Relaxed structures from a DFT study of CH3 adsorbed on Co/Si-terminated CoSi(100) precovered with 13.7 Si per nm²

They can include metastable forms and reference structures, such as a clean host or a free molecule. Learned potentials proposed many of the starting structures, and made any amorphous part.

A slab (CCo48H3Si64), relaxed in rev-vdW-DF2 with the first 48 atoms held:
116
Lattice="12.4992 0 0 -3.1248 9.3744 0 0 0 25" pbc="T T F"
Co 0 2.219 6
Co 6.25 2.219 6
Co 3.125 5.344 6
Co 9.374 5.344 6
Co 0 8.469 6
Co 6.25 8.469 6
Si 0.983 0 6.055
Si 7.232 0 6.055
Si 4.107 3.125 6.055
Si 10.357 3.125 6.055
Si 0.983 6.25 6.055
Si 7.232 6.25 6.055
Si 4.687 0.58 6.874
Si 10.937 0.58 6.874
Co 2.468 1.562 6.929
Co 8.718 1.562 6.929
Si 1.562 3.704 6.874
Si 7.812 3.704 6.874
Co -0.657 4.687 6.929
Co 5.593 4.687 6.929
Si -1.562 6.829 6.874
Si 4.687 6.829 6.874
Co 2.468 7.812 6.929
Co 8.718 7.812 6.929
Co 4.687 2.468 8.21
Co 10.937 2.468 8.21
Co 1.562 5.593 8.21
Co 7.812 5.593 8.21
Co -1.562 8.718 8.21
Co 4.687 8.718 8.21
Si 0.58 1.562 8.264
Si 6.829 1.562 8.264
Si 3.704 4.687 8.264
Si 9.954 4.687 8.264
Si 0.58 7.812 8.264
Si 6.829 7.812 8.264
Co 5.344 0 9.139
Co 11.594 0 9.139
Si 3.125 0.983 9.084
Si 9.374 0.983 9.084
Co 2.219 3.125 9.139
Co 8.469 3.125 9.139
Si 0 4.107 9.084
Si 6.25 4.107 9.084
Co -0.906 6.25 9.139
Co 5.344 6.25 9.139
Si 3.125 7.232 9.084
Si 9.374 7.232 9.084
Co 0.013 2.221 10.407
Co 6.261 2.213 10.412
Co 3.118 5.335 10.431
Co 9.386 5.337 10.421
Co -0.005 8.461 10.431
Co 6.241 8.46 10.432
Si 0.984 0.014 10.51
Si 7.236 0.009 10.512
Si 4.118 3.119 10.475
Si 10.363 3.134 10.486
Si 0.978 6.242 10.487
Si 7.237 6.248 10.467
Si 4.694 0.586 11.27
Si 10.94 0.589 11.268
Si 1.556 3.688 11.298
Si 7.807 3.684 11.296
Co -0.649 4.702 11.349
Co 5.61 4.699 11.322
Si 4.68 6.845 11.303
Si -1.572 6.855 11.296
Co 2.49 7.802 11.31
Co 8.732 7.802 11.309
Co 2.453 1.575 11.366
Co 8.692 1.576 11.385
Co 4.723 2.465 12.616
Co 10.966 2.464 12.598
Co 7.84 5.515 12.614
Si 3.742 4.619 12.661
Co 1.531 5.505 12.655
Si 0.607 7.761 12.734
Si 6.835 7.763 12.738
Co -1.535 8.769 12.726
Co 4.715 8.751 12.737
Si 9.996 4.643 12.76
Si 0.604 1.608 12.865
Si 6.843 1.589 12.863
Co 2.22 9.273 13.447
Co 8.473 9.267 13.426
Si 3.239 0.911 13.46
Si 9.488 0.921 13.469
Si 6.213 4.077 13.52
Co -0.961 6.295 13.5
Co 5.273 6.254 13.538
Si 9.329 7.135 13.461
Si 3.081 7.178 13.462
Si -0.016 4.071 13.582
Co 2.288 3.102 13.687
Co 8.445 3.12 13.724
Si 2.774 5.226 14.835
Si 8.356 5.231 14.918
Si -0.857 7.91 15.139
Si 0.461 0.109 15.205
Si 5.444 7.792 15.236
Si 3.598 9.337 15.228
Si 3.538 2.322 15.545
Si 7.383 9.262 15.514
Si 9.687 2.166 15.642
Si -1.856 5.745 15.619
Si 1.125 9.323 15.557
Si 7.37 2.234 15.659
Si 1.201 2.346 15.703
Si 6.066 5.508 15.685
Si -0.871 3.575 15.776
Si 5.452 3.401 16.523
C 5.289 3.211 18.4
H 5.163 2.151 18.67
H 4.413 3.772 18.758
H 6.188 3.599 18.9

A slab (CCo48H3Si64), relaxed in rev-vdW-DF2 with the first 48 atoms held:
116
Lattice="12.4992 0 0 -3.1248 9.3744 0 0 0 25" pbc="T T F"
Co 0 2.219 6
Co 6.25 2.219 6
Co 3.125 5.344 6
Co 9.374 5.344 6
Co 0 8.469 6
Co 6.25 8.469 6
Si 0.983 0 6.055
Si 7.232 0 6.055
Si 4.107 3.125 6.055
Si 10.357 3.125 6.055
Si 0.983 6.25 6.055
Si 7.232 6.25 6.055
Si 4.687 0.58 6.874
Si 10.937 0.58 6.874
Co 2.468 1.562 6.929
Co 8.718 1.562 6.929
Si 1.562 3.704 6.874
Si 7.812 3.704 6.874
Co -0.657 4.687 6.929
Co 5.593 4.687 6.929
Si -1.562 6.829 6.874
Si 4.687 6.829 6.874
Co 2.468 7.812 6.929
Co 8.718 7.812 6.929
Co 4.687 2.468 8.21
Co 10.937 2.468 8.21
Co 1.562 5.593 8.21
Co 7.812 5.593 8.21
Co -1.562 8.718 8.21
Co 4.687 8.718 8.21
Si 0.58 1.562 8.264
Si 6.829 1.562 8.264
Si 3.704 4.687 8.264
Si 9.954 4.687 8.264
Si 0.58 7.812 8.264
Si 6.829 7.812 8.264
Co 5.344 0 9.139
Co 11.594 0 9.139
Si 3.125 0.983 9.084
Si 9.374 0.983 9.084
Co 2.219 3.125 9.139
Co 8.469 3.125 9.139
Si 0 4.107 9.084
Si 6.25 4.107 9.084
Co -0.906 6.25 9.139
Co 5.344 6.25 9.139
Si 3.125 7.232 9.084
Si 9.374 7.232 9.084
Co 0.014 2.23 10.407
Co 6.266 2.218 10.407
Co 3.124 5.333 10.439
Co 9.373 5.336 10.438
Co 0 8.453 10.431
Co 6.243 8.455 10.432
Si 0.988 0.018 10.486
Si 7.238 0.01 10.505
Si 4.12 3.126 10.471
Si 10.363 3.141 10.479
Si 0.984 6.239 10.484
Si 7.232 6.241 10.479
Si 4.691 0.578 11.262
Si 10.943 0.586 11.259
Si 1.563 3.688 11.297
Si 7.807 3.683 11.3
Si 4.685 6.845 11.297
Si -1.576 6.854 11.305
Co 2.501 7.804 11.311
Co 8.733 7.804 11.309
Co 2.447 1.571 11.359
Co 8.693 1.573 11.372
Co -0.654 4.723 11.378
Co 5.611 4.698 11.355
Co 4.715 2.447 12.578
Co 10.956 2.456 12.571
Si 3.734 4.608 12.692
Si 9.981 4.641 12.734
Co 1.519 5.493 12.664
Co 7.804 5.492 12.671
Si 0.614 7.731 12.714
Si 6.845 7.753 12.723
Co 4.721 8.743 12.735
Co -1.53 8.76 12.685
Si 0.592 1.599 12.834
Si 6.847 1.587 12.843
Si 9.486 0.914 13.45
Co 2.218 9.277 13.44
Co 8.478 9.27 13.434
Si 3.234 0.913 13.456
Co 5.284 6.276 13.547
Si 9.323 7.146 13.462
Si 3.083 7.17 13.463
Si -0.019 4.033 13.583
Si 6.178 4.027 13.591
Co -0.993 6.31 13.595
Co 2.262 3.077 13.689
Co 8.479 3.097 13.708
Si 2.693 5.223 14.838
Si 8.359 5.188 14.92
Si -0.825 8.127 14.943
Si 5.425 7.884 15.156
Si 3.579 9.37 15.22
Si 0.407 0.154 15.263
Si 7.377 9.281 15.527
Si 9.722 2.179 15.609
Si 3.461 2.279 15.607
Si 1.144 9.362 15.575
Si 7.424 2.221 15.68
Si 1.153 2.4 15.717
Si 10.566 5.759 15.693
Si -0.888 3.62 15.764
Si 6.145 5.692 15.772
Si 5.459 3.502 15.925
C -2.031 6.467 17.462
H 9.807 7.344 17.511
H -1.037 6.751 17.838
H 10.06 5.678 18.115

A slab (CCo48H3Si64), relaxed in rev-vdW-DF2 with the first 48 atoms held:
116
Lattice="12.4992 0 0 -3.1248 9.3744 0 0 0 25" pbc="T T F"
Co 0 2.219 6
Co 6.25 2.219 6
Co 3.125 5.344 6
Co 9.374 5.344 6
Co 0 8.469 6
Co 6.25 8.469 6
Si 0.983 0 6.055
Si 7.232 0 6.055
Si 4.107 3.125 6.055
Si 10.357 3.125 6.055
Si 0.983 6.25 6.055
Si 7.232 6.25 6.055
Si 4.687 0.58 6.874
Si 10.937 0.58 6.874
Co 2.468 1.562 6.929
Co 8.718 1.562 6.929
Si 1.562 3.704 6.874
Si 7.812 3.704 6.874
Co -0.657 4.687 6.929
Co 5.593 4.687 6.929
Si -1.562 6.829 6.874
Si 4.687 6.829 6.874
Co 2.468 7.812 6.929
Co 8.718 7.812 6.929
Co 4.687 2.468 8.21
Co 10.937 2.468 8.21
Co 1.562 5.593 8.21
Co 7.812 5.593 8.21
Co -1.562 8.718 8.21
Co 4.687 8.718 8.21
Si 0.58 1.562 8.264
Si 6.829 1.562 8.264
Si 3.704 4.687 8.264
Si 9.954 4.687 8.264
Si 0.58 7.812 8.264
Si 6.829 7.812 8.264
Co 5.344 0 9.139
Co 11.594 0 9.139
Si 3.125 0.983 9.084
Si 9.374 0.983 9.084
Co 2.219 3.125 9.139
Co 8.469 3.125 9.139
Si 0 4.107 9.084
Si 6.25 4.107 9.084
Co -0.906 6.25 9.139
Co 5.344 6.25 9.139
Si 3.125 7.232 9.084
Si 9.374 7.232 9.084
Co 0.013 2.221 10.407
Co 6.261 2.213 10.412
Co 3.118 5.334 10.431
Co 9.386 5.337 10.421
Co -0.005 8.461 10.43
Co 6.242 8.46 10.432
Si 0.984 0.014 10.51
Si 7.236 0.008 10.512
Si 4.118 3.118 10.475
Si 10.364 3.134 10.486
Si 0.978 6.242 10.487
Si 7.237 6.248 10.467
Si 4.694 0.585 11.27
Si 10.94 0.589 11.268
Si 1.556 3.688 11.299
Si 7.807 3.684 11.296
Co -0.648 4.702 11.349
Co 5.61 4.699 11.322
Si 4.68 6.844 11.303
Si -1.573 6.855 11.295
Co 2.49 7.801 11.31
Co 8.733 7.801 11.309
Co 2.453 1.574 11.366
Co 8.692 1.576 11.384
Co 4.723 2.464 12.616
Co 10.966 2.464 12.598
Co 7.84 5.515 12.614
Si 3.742 4.618 12.661
Co 1.531 5.505 12.655
Si 0.607 7.761 12.734
Si 6.835 7.762 12.739
Co -1.535 8.769 12.726
Co 4.715 8.751 12.737
Si 9.997 4.643 12.76
Si 0.604 1.607 12.866
Si 6.844 1.589 12.862
Co 2.22 9.273 13.446
Co 8.472 9.267 13.425
Si 3.238 0.91 13.46
Si 9.488 0.921 13.468
Si 6.213 4.075 13.52
Co -0.961 6.295 13.5
Co 5.274 6.253 13.539
Si 9.33 7.135 13.461
Si 3.081 7.177 13.462
Si -0.016 4.071 13.583
Co 2.288 3.102 13.687
Co 8.445 3.12 13.724
Si 2.774 5.225 14.835
Si 8.354 5.23 14.918
Si -0.857 7.91 15.138
Si 0.46 0.108 15.207
Si 5.445 7.789 15.238
Si 3.599 9.336 15.226
Si 3.537 2.321 15.544
Si 7.383 9.261 15.514
Si 9.687 2.166 15.64
Si -1.856 5.745 15.618
Si 1.125 9.322 15.556
Si 7.37 2.233 15.658
Si 1.201 2.346 15.703
Si 6.064 5.505 15.687
Si -0.872 3.575 15.776
Si 5.452 3.396 16.524
C 5.29 3.192 18.399
H 5.169 2.13 18.659
H 4.413 3.746 18.763
H 6.188 3.579 18.902

A slab (Co48Si64), relaxed in rev-vdW-DF2 with the first 48 atoms held:
112
Lattice="12.4992 0 0 -3.1248 9.3744 0 0 0 25" pbc="T T F"
Co 0 2.219 6
Co 6.25 2.219 6
Co 3.125 5.344 6
Co 9.374 5.344 6
Co 0 8.469 6
Co 6.25 8.469 6
Si 0.983 0 6.055
Si 7.232 0 6.055
Si 4.107 3.125 6.055
Si 10.357 3.125 6.055
Si 0.983 6.25 6.055
Si 7.232 6.25 6.055
Si 4.687 0.58 6.874
Si 10.937 0.58 6.874
Co 2.468 1.562 6.929
Co 8.718 1.562 6.929
Si 1.562 3.704 6.874
Si 7.812 3.704 6.874
Co -0.657 4.687 6.929
Co 5.593 4.687 6.929
Si -1.562 6.829 6.874
Si 4.687 6.829 6.874
Co 2.468 7.812 6.929
Co 8.718 7.812 6.929
Co 4.687 2.468 8.21
Co 10.937 2.468 8.21
Co 1.562 5.593 8.21
Co 7.812 5.593 8.21
Co -1.562 8.718 8.21
Co 4.687 8.718 8.21
Si 0.58 1.562 8.264
Si 6.829 1.562 8.264
Si 3.704 4.687 8.264
Si 9.954 4.687 8.264
Si 0.58 7.812 8.264
Si 6.829 7.812 8.264
Co 5.344 0 9.139
Co 11.594 0 9.139
Si 3.125 0.983 9.084
Si 9.374 0.983 9.084
Co 2.219 3.125 9.139
Co 8.469 3.125 9.139
Si 0 4.107 9.084
Si 6.25 4.107 9.084
Co -0.906 6.25 9.139
Co 5.344 6.25 9.139
Si 3.125 7.232 9.084
Si 9.374 7.232 9.084
Co 0.013 2.222 10.409
Co 6.265 2.216 10.41
Co 3.123 5.334 10.433
Co 9.374 5.334 10.431
Co -0.007 8.461 10.428
Co 6.244 8.459 10.43
Si 0.983 0.015 10.509
Si 7.238 0.009 10.508
Si 4.119 3.121 10.468
Si 10.362 3.132 10.487
Si 0.979 6.243 10.485
Si 7.232 6.242 10.478
Si 4.695 0.581 11.266
Si 10.941 0.587 11.269
Si 1.558 3.69 11.299
Si 7.807 3.681 11.308
Co -0.652 4.702 11.347
Co 5.615 4.691 11.327
Si 4.682 6.84 11.298
Si -1.574 6.853 11.293
Co 2.49 7.804 11.307
Co 8.731 7.798 11.312
Co 2.451 1.577 11.362
Co 8.699 1.572 11.38
Co 4.719 2.463 12.587
Co 10.972 2.463 12.6
Co 1.533 5.511 12.648
Si 3.747 4.617 12.669
Co 7.801 5.501 12.658
Si 0.609 7.768 12.734
Si 6.836 7.761 12.74
Co 4.719 8.738 12.723
Co -1.534 8.768 12.719
Si 6.846 1.586 12.85
Si 9.992 4.643 12.761
Si 0.608 1.606 12.871
Co 2.223 9.279 13.446
Co 8.475 9.262 13.427
Si 3.236 0.919 13.458
Si 9.486 0.925 13.471
Co 5.281 6.248 13.536
Co -0.956 6.296 13.495
Si 9.337 7.132 13.459
Si 3.083 7.187 13.46
Si 6.179 4.021 13.582
Si -0.009 4.077 13.575
Co 2.29 3.103 13.682
Co 8.455 3.119 13.715
Si 2.782 5.237 14.827
Si 8.387 5.218 14.935
Si -0.843 7.907 15.14
Si 0.472 0.107 15.199
Si 5.437 7.805 15.227
Si 3.572 9.355 15.254
Si 7.379 9.265 15.511
Si 3.583 2.345 15.569
Si -1.829 5.737 15.621
Si 1.124 9.344 15.556
Si 9.657 2.159 15.653
Si 1.226 2.341 15.698
Si 7.334 2.273 15.659
Si -0.877 3.542 15.749
Si 6.092 5.532 15.678
Si 5.465 3.448 16.609
